r2SCAN run on PtHgIn in P42/mmc (remark: doubtful: the k-mesh, or the interpolation on it, may be too coarse) finished: N(E) within ~0.4 eV of E_F = 0.394 states/eV per atom
LDA run on PbZnCu2S4 in I-4, neutral Cu vacancy (site 1 of 2), simulation box of 32 atoms finished: N(E) within ~0.4 eV of E_F = 0.321 states/eV per atom
PBEsol run on Pt2Ge in P31m, neutral Pt vacancy (10-fold site), 27-atom cell finished: N(E) within ~0.4 eV of E_F = 0.246 states/eV per atom
PBEsol run on In2Ag9Au in P4/mmm, neutral In vacancy, simulation box of 24 atoms finished: N(E) within ~0.4 eV of E_F = 0.265 states/eV per atom
PBEsol run on ordered Sn0.5Si1.5GeC in P3m1 finished: N(E) within ~0.4 eV of E_F = 0.138 states/eV per atom
optB88-vdW run on C54 TiGe2 in Fddd, Ta substituting for Ti, 12.5% Ta finished: N(E) within ~0.4 eV of E_F = 0.364 states/eV per atom
r2SCAN run on R8 Ge in R-3 finished: N(E) within ~0.4 eV of E_F = 0.099 states/eV per atom
PBE run on W2TaN3 in P31c finished: N(E) within ~0.4 eV of E_F = 0.453 states/eV per atom
PBEsol run on RuIr in P-6m2 finished: N(E) within ~0.4 eV of E_F = 0.925 states/eV per atom
AM05 run on Tc2ThSi2 in I4/mmm, neutral Tc vacancy, +1.6% biaxial strain in the (001) plane of the ordered structure, 25-atom supercell finished: N(E) within ~0.4 eV of E_F = 0.846 states/eV per atom
LDA run on Ga5N2P2As in Cm, Si-on-N substitution (site 1 of 2), 1/6 substitution finished: N(E) within ~0.4 eV of E_F = 0.110 states/eV per atom
WC run on MoWTaSi6 in Fmm2 (remark: doubtful: the average over energy may be far from the value at the Fermi level itself, and can even change the other way) finished: N(E) within ~0.4 eV of E_F = 0.253 states/eV per atom
r2SCAN run on GaMg6Sb in Pmm2, Sn-on-Sb substitution, 1/4 substitution finished: N(E) within ~0.4 eV of E_F = 0.412 states/eV per atom
r2SCAN+rVV10 run on Zr5SiSb3 in P6_3/mcm finished: N(E) within ~0.4 eV of E_F = 0.431 states/eV per atom
PBE run on hexagonal TaB2, P-on-B substitution, +0.75% equibiaxial strain parallel to (0001), P doping level 6.25% finished: N(E) within ~0.4 eV of E_F = 0.366 states/eV per atom
r2SCAN run on WN in P6_3mc, neutral N self-interstitial, simulation box of 36 atoms finished: N(E) within ~0.4 eV of E_F = 0.493 states/eV per atom
rev-vdW-DF2 run on ordered Sn0.5Ge0.5Se2 in P2/m finished: N(E) within ~0.4 eV of E_F = 0.363 states/eV per atom
PBE+D3(BJ) run on TaTe2 in P6_3/mmc, Se-on-Te substitution, 1/16 substitution (remark: doubtful: the cells may differ in a second way, such as a distortion that only some of them made, so their differences needn't come from the stated change) finished: N(E) within ~0.4 eV of E_F = 0.603 states/eV per atom
GFN1-xTB (tight binding) run on Ti3LiS6 in P-3m1, Se-on-S substitution (site 2 of 3), 1/18 substitution finished: N(E) within ~0.4 eV of E_F = 0.796 states/eV per atom
r2SCAN+rVV10 run on MgY2Ge2 in P4/mbm finished: N(E) within ~0.4 eV of E_F = 0.266 states/eV per atom
PBE run on NbZrN2 in P-6m2, neutral Zr vacancy, simulation box of 36 atoms finished: N(E) within ~0.4 eV of E_F = 0.313 states/eV per atom
PW91 run on MoTaS2Se2 in P-6m2, Sb-on-Mo substitution, biaxially strained by -3% in the ordered crystal's own (0001) plane, 1 out of 4 (remark: doubtful) finished: N(E) within ~0.4 eV of E_F = 0.585 states/eV per atom
PBEsol run on PtPdTe2 in P2_1/m, Ag-on-Pt substitution, 25% Ag substitution finished: N(E) within ~0.4 eV of E_F = 0.491 states/eV per atom
PW91 run on Mo4Ge5Si3 in Pm, As substituting for Ge (site 1 of 5), 20% As finished: N(E) within ~0.4 eV of E_F = 0.217 states/eV per atom